Computed values

crystal, space group, system, functional, remark, result
pair of neutral Rb and Ta atoms in vacuum, -, "lab energies for Rb on stationary Ta, classical scattering off the repulsive wall of the lowest electronic state found", scalar-relativistic r2SCAN, not checked against measurements, nuclear stopping cross section at 147 eV 329 eV Å²; nuclear stopping cross section at 442 eV 623 eV Å²; nuclear stopping cross section at 1472 eV 1160 eV Å²; nuclear stopping cross section at 4417 eV 1930 eV Å²
bare copper(111), -, "reaction SiMe3(NHSiMe3) → C6H18NSi2* + H* (by C-H scission; SiMe3(NHSiMe3) = hexamethyldisilazane), at a gas pressure of 10 Pa, in a 0.88 nm² simulation cell", transition-state theory on optB88-vdW//r2SCAN+rVV10, r2SCAN+rVV10 missed its lab check on sticking probabilities; assumes that the H is carried off; crowded by its periodic images, "log10 of net reaction events per site per second at 150 °C, disregarding competing reactions -6.8; log10 of net reaction events per site per second at 250 °C, disregarding competing reactions -5.6; log10 of net reaction events per site per second at 350 °C, disregarding competing reactions -4.8; log10 of net reaction events per site per second at 450 °C, disregarding competing reactions -4.2"
interstitial H at the Σ3 (112)[1-10] symmetric tilt grain boundary in CsCl-type RuAl, -, 4.59 solute atoms per nm², r2SCAN + Landauer transport, this method missed its lab check on pure metals' clean boundaries, solute contribution to the specific grain boundary resistance -0.031 fΩ m²; RA 0.624 fΩ m²; 1 − T̄ (T̄ = mean electron transmission probability) 46.0 %; Landauer conductance divided by cross-sectional area 0.7379 ×10¹⁵ S/m²
CO* on Ir(111), -, -, r2SCAN+rVV10//rev-vdW-DF2, the same calculation in rev-vdW-DF2 missed its lab check on binding energies, harmonic free energy of adsorption at 10 Pa and 200 °C -1.25 eV; harmonic free energy of adsorption at 10 Pa and 300 °C -1.02 eV; harmonic free energy of adsorption at 10 Pa and 400 °C -0.79 eV
zinc-blende InP, F-43m, "vanadium (V, which isn't a vacancy) on In's site", DD-RSH-CAM, a charge may not be stable; this method missed its lab check, highest stable charge state 0.00 e; minimum stable charge state -1 e
diffusion of the interstitial N along the Σ3 (111)[1-10] symmetric tilt grain boundary in CsCl-type RhAl, -, -, r²SCAN, not checked against measurements, "migration activation energy Ea,m parallel to [1-10] 0.54 eV; migration activation energy Ea,m parallel to [11-2] 0.54 eV; migration barrier along the easiest direction, referenced to bulk 0.31 eV; migration barrier in the easiest direction minus the bulk's, plus the segregation energy -0.98 eV"
"orthorhombic Hf0.5Zr0.5O2 MIM structure (W(001) electrodes, O excess of 6.0 atoms/nm²)", -, model's 25 O atoms bonded to two Hf and one Zr in the orthorhombic Hf0.5Zr0.5O2 in a stack, PBEsol on r2SCAN geometries, "atoms' shifts narrowly missed their lab check; one small model of the interface; the stack has a lower, rebuilt form; the shift's zero is unsure by a few tenths of an eV", mean initial-state O 1s binding-energy shift (relative to the mean line 3 to 5.5 Å from the metal in the orthorhombic Hf0.5Zr0.5O2) -0.28 eV; lowest initial-state O 1s binding-energy shift (relative to the mean line 3 to 5.5 Å from the metal in the orthorhombic Hf0.5Zr0.5O2) -0.50 eV; highest initial-state O 1s binding-energy shift (relative to the mean line 3 to 5.5 Å from the metal in the orthorhombic Hf0.5Zr0.5O2) -0.04 eV
ordered Hf0.5Zr0.5O2, "Pc, monoclinic", "Cu_Hf, polar orthorhombic phase, Hf and Zr in alternate (001) planes, charge -1, spin 1, about C1 symmetry, nucleus: Hf with 7 O at 2.03 to 2.32 Å, 3.71 Å from the atom with the most spin", r2SCAN on HSE06 geometries, -, atomic spin population (Voronoi partitioning) 0.001 electrons
borophosphosilicate glass with three B and two P to 14 Si (modelled as Si28B6P4O75), -, "one HCl molecule, at one cell's bottleneck, in a ring of 5 Si, 1 B, 1 P and 7 O atoms, centred 2.22 Å from the nearest atom of the undisturbed glass, closest contact H to O 2.19 Å", transition-state theory on r2SCAN+rVV10, "not checked against measurements; the glass is a bond-switching model; for the intact gas, which may also react with the glass; uncertain by an order of magnitude or more; a real film may be far more permeable", "log_10 of the 200 °C dilute-gas permeability through that cell, expressed in mol s⁻¹ m⁻¹ Pa⁻¹ -25.9; log_10 of the 400 °C dilute-gas permeability through that cell, expressed in mol s⁻¹ m⁻¹ Pa⁻¹ -22.7; log_10 of the 900 °C dilute-gas permeability through that cell, expressed in mol s⁻¹ m⁻¹ Pa⁻¹ -19.4"
electron-impact fragmentation of GaBr2I gas into the cation GaBr2⁺ and the atomic anion I⁻, -, -, CCSD(T)//ωB97X-D3(BJ), not checked against measurements, reaction threshold energy from thermochemistry at 0 K 7.70 eV
GaAs (F-43m) with C replacing 1.56% of the As atoms (3.4×10²⁰ cm⁻³), -, "periodic neutral impurities, r2SCAN lattice of the undoped host, spin-orbit coupling neglected", LAK on r2SCAN geometries, the same calculation in HSE06 missed its lab check, "computed band gap change of the undoped host at the same hole concentration in a jellium background 0.000 eV; optical gap widening in a charged cell of the undoped host with as many holes and a uniform negative background 0.281 eV; optical mass m_opt with the acceptors replaced by host atoms and jellium at the same hole count 0.411 m_e; unscreened ħω_p (undoped host, same hole concentration in jellium) 1.07 eV"
gaseous AlMe(NMe3), -, name: methyl(trimethylamine)aluminium, binary-encounter-Bethe (BEB) theory on Hartree-Fock orbitals with an ωB97M-V threshold, not checked against measurements, ionization rate constant Kiz for Maxwellian electrons at Te = 2 eV 2.5e-15 m³/s; ionization rate constant Kiz for Maxwellian electrons at Te = 3 eV 1e-14 m³/s; ionization rate constant Kiz for Maxwellian electrons at Te = 5 eV 4.1e-14 m³/s; ionization rate constant Kiz for Maxwellian electrons at Te = 10 eV 1.5e-13 m³/s
gas-phase silylation InCp + SiH4 → In(SiH3) + CpH, -, -, PBE0-D3(BJ)//ωB97X-D3(BJ), not checked against measurements, singlet TS enthalpy relative to isolated reactants (T = 298 K) 171.1 kJ mol⁻¹
GaMe3 adsorbed on bare monoclinic HfO2(-111), -, "non-dissociative adsorption, θ = 0.76 nm⁻²", r2SCAN+rVV10, -, "shortest interfacial C-Hf bond, adsorbate C to substrate Hf 2.63 angstrom; shortest interfacial Ga-O bond, adsorbate Ga to substrate O 1.94 angstrom; largest-magnitude change in Ga-C bond length on adsorption (signed) 0.125 angstrom"
bimolecular gas-phase insertion step SiH2 + TaI5 → Ta(SiH2I)I4, -, -, ωB97X-D3(BJ), the bond is only partly broken in the product, "Ta–I distance in the product (broken bond) 2.98 angstrom; Ta-I Mayer BO (cleaved bond, product) 0.51; Ta–Si internuclear separation for the product's new bond 2.56 angstrom; MBO of the newly formed Ta–Si bond in the product 0.88; Si–I internuclear separation for the product's new bond 2.47 angstrom; MBO of the newly formed Si–I bond in the product 0.93"
GaP, F-43m, "In on Ga's site at the coherent twin boundary on (111), a rotation twin, charge 0", r2SCAN (VASP), not checked against measurements; no larger than its uncertainty, "change in the fault energy per 1% of sites (of the Ga sites, estimated for a dilute random solution) -0.2 mJ/m²"
reaction Ni(acac)2* → Ni(acac)* + acac* on Ni/Si-terminated NiSi(111) precovered with 1.3 acac per nm², -, "1.54 nm² cell, acac: acetylacetonate", r2SCAN+rVV10//rev-vdW-DF2, the same calculation in rev-vdW-DF2 missed its lab check on clean surfaces' barriers; the saddle has no imaginary mode on a rigid slab; it binds differently on the clean surface; DFT didn't follow the whole path; the clean surface's value is doubtful, "transition-state destabilisation relative to the clean surface, both energies referenced to the gas (positive = less stable) 1.38 eV"
an isolated pair of neutral Sc and Rb atoms, -, "lowest electronic state found, relative to the separate atoms", scalar-relativistic Hartree-Fock, not checked against measurements, pair interaction energy at an interatomic distance of 0.6 Å 798.3 eV; pair interaction energy at an interatomic distance of 0.7 Å 502.6 eV; pair interaction energy at an interatomic distance of 0.8 Å 326.9 eV; pair interaction energy at an interatomic distance of 0.9 Å 214.4 eV; pair interaction energy at an interatomic distance of 1 Å 143.5 eV; pair interaction energy at an interatomic distance of 1.1 Å 98.62 eV
ZnGaInO4, "P2/m, monoclinic", "P_O, cation-ordered model, O sublattice site surrounded by 3 In + 1 Zn at 2.12 Å on average, spin moment 0 μB at charge +7 and 1 μB at charge +6, higher-energy local minimum at charge +6", r²SCAN, "it has rearranged away from the named sites; one charge is never the lowest (negative U); an unsure charge correction; such barriers missed their lab check, and real ones can be far lower", "height of the crossing point above the initial-state minimum in the configuration coordinate diagram, hole capture at q = +6 0.01 eV"
"(OH + H)/Si(100)-(2×1) (1 OH and 1 H per dimer, all OH on the same side of the row)", -, "reaction O-[C3H9Si]* + Ru(EtCp)2 → O-Ru(EtCp)* + [C3H9Si]EtCp (Ru(EtCp)2 = bis(ethylcyclopentadienyl)ruthenium) at a full inhibitor layer of (dimethylamino)trimethylsilane (bound by SiMe3(NMe2) + H* → SiC3H9* + C2H7N; 3.4 per nm²), less one molecule per cell,, simulation cell cross-section 1.18 nm²", optB88-vdW//r2SCAN+rVV10, "not checked against measurements; from a constrained structure, not a true saddle", "ΔE‡ relative to the separated reactants 3.64 eV; ETS − EIS, with the adsorbed state as initial state (IS) 4.90 eV"
the gas-phase oxidative addition Ru(cod)(CO)2 + H2 → RuH2(cod)(CO)2, -, "cod: 1,5-cyclooctadiene", r2SCAN-D4//ωB97X-D3(BJ), the same calculation in ωB97M-V missed its lab check on transition metals' reaction enthalpies, ΔrH(298 K) -77.0 kJ mol⁻¹
O incorporated interstitially at the interface of a commensurate heterostructure of tetragonal MoSi2(110) and N-terminated WC-type TaN(0001), -, "preferred site, area per solute 0.71 nm², surface cell ratio 4:9, relative rotation 0.1°, residual TaN strain 2.8% / 2.5%", r²SCAN, "an idealized interface, with no sites tried inside the TaN", shortest O–Si interatomic distance involving the solute 1.67 angstrom; shortest O–Mo interatomic distance involving the solute 2.30 angstrom; Bader charge on the O solute atom -1.66 e; Voronoi cell volume of the O solute 12.3 Å^3
step with initial state cyclo[C(CH(CH3)2)CH2CH2CH(CH3)CHCH]* and final state cyclo[C(CH(CH3)2)CH2CH2C(CH3)CHCH]* + H* on Ru (10-11), -, -, harmonic transition-state theory on r2SCAN+rVV10//rev-vdW-DF2, the same calculation in rev-vdW-DF2 missed its lab check on barriers, "log10 kf(200 °C) in s⁻¹ 12.7; log10 kf(300 °C) in s⁻¹ 12.9; log10 kf(400 °C) in s⁻¹ 13.0; common logarithm of the rate constant of the back reaction in s⁻¹ per site, at 300 °C and unit coverages 6.1"
one He atom on free-standing pristine monolayer 1T-HfS2, -, -, transition-state theory on r2SCAN+rVV10, "not checked against measurements; bonds of the sheet break open; rough, by a factor of ten or more; no tunnelling", "log₁₀ of the per-pore translocation rate in s⁻¹ from gas at 25 °C and 1 bar -53.1; per-pore permeation prefactor as log₁₀(A/s⁻¹), from the free gas at 25 °C and 1 bar 5.9; log₁₀ of the per-pore translocation rate in s⁻¹ from gas at 400 °C and 1 bar -19.8; per-pore permeation prefactor as log₁₀(A/s⁻¹), from the free gas at 400 °C and 1 bar 6.4"
Ca-doped tetragonal (P42/nmc) Hf0.5Zr0.5O2 with Ca on 6.25% of cation sites and compensating vacancies on 3.12% of O sites, -, "film constrained in plane to the (111) net of the polar phase, biaxially strained by 0%, own lowest-energy orientation, alloy modeled by one Hf15Zr15Ca2O62 SQS", r2SCAN+rVV10, "the tetragonal cell is distorted, and is tetragonal only on average", "V per cation 33.66 Å^3; average in-plane stress (positive = tensile, negative = compressive) 1.1 GPa"
gas-phase reaction Ti(nPr)(OMe)3 → TiH(OMe)3 + propene, -, -, transition-state theory on PBE0-D3(BJ), not checked against measurements, "common logarithm of the unimolecular rate coefficient in the high-pressure limit (s⁻¹), 200 °C -4.0; common logarithm of the unimolecular rate coefficient in the high-pressure limit (s⁻¹), 300 °C -1.0; common logarithm of the unimolecular rate coefficient in the high-pressure limit (s⁻¹), 400 °C 1.1"
H_i in a-In-Ga-Zn-O (In:Ga:Zn = 1:3:2), -, sample-averaged, DD-PBE0, a learned potential made the glass; not checked against measurements, charge transition level ε(+1/-1) below the CBM using the lowest-energy site of each charge state (-1 state restricted to the hydride) -0.12 eV
gaseous RuMeCl, -, name: chloro(methyl)ruthenium, B2GP-PLYP-D3(BJ)//ωB97X-D3(BJ), not checked against measurements, vertical detachment energy of the anion 2.19 eV
β-Si3N4, -, "O_i–O_i, net charge 0, at the N lattice position having 3 Si atoms 1.73 to 1.74 Å away", r²SCAN, such values missed their lab check, "N 1s initial-state CLS (binding-energy scale, perfect-crystal reference) of one atom at a distance of 3.5 Å from the defect centre -0.36 eV; N 1s initial-state CLS (binding-energy scale, perfect-crystal reference) of one atom at a distance of 3.6 Å from the defect centre -0.20 eV; Si 2p initial-state CLS (binding-energy scale, perfect-crystal reference) of one atom at a distance of 3.6 Å from the defect centre 0.22 eV; Si 2p initial-state CLS (binding-energy scale, perfect-crystal reference) of one atom at a distance of 4.0 Å from the defect centre 0.57 eV; N 1s initial-state CLS (binding-energy scale, perfect-crystal reference) of one atom at a distance of 4.5 Å from the defect centre 0.48 eV"
gas-phase dissociative electron attachment e⁻ + AlMe(OMe) → Al(OMe) + CH3⁻, -, -, PBE0-D3(BJ)//ωB97X-D3(BJ), not checked against measurements, reaction threshold energy from thermochemistry at 0 K 1.54 eV
fluorite-type CoSi2, -, Ga_Co, GGA-PBEsol, not checked against measurements, "one third of the trace of the isotropic elastic dipole tensor, Tr(P)/3 (positive if the defect expands the lattice) 11.7 eV"
the gas-phase ligand exchange Ta(CH3)3Cl2 + AlH3 → TaH(CH3)3Cl + AlH2Cl, -, -, PW6B95-D3(BJ)//ωB97X-D3(BJ), not checked against measurements, ΔrH(298 K) 21.0 kJ mol⁻¹